Calculated properties

With r2SCAN, we obtain for Co4MnTi3 in Im-3m a modulus of elasticity in shear of 95 GPa and an elastic modulus (E) of 239 GPa.
With r2SCAN, we obtain for Rh2Ti in Pnma a modulus of elasticity in shear of 82 GPa and an elastic modulus (E) of 219 GPa.
Calculations on Bi3In5 in I4/mcm with LDA yield a modulus of elasticity in shear of 9 GPa and an elastic modulus (E) of 26 GPa.
Calculations on VIr3 in Pm-3m with r2SCAN yield a modulus of elasticity in shear of 234 GPa and an elastic modulus (E) of 574 GPa.